Simulation summary

With r2SCAN+rVV10, we obtain for a surface Cu atom (bonded to 9 Cu, and to N of the adsorbate; 0.1 Å above the adsorbate-free surface's top heavy atom; one of 2 alike) beside intact adsorbed ethylenediamine on pristine Cu(111) (coverage 1.14 per nm²) a minimum Cu–Cu bond length of 2.54 Å, a largest bonded Cu–Cu distance of 2.58 Å and a Cu–N bond length to the adsorbate of 2.11 Å.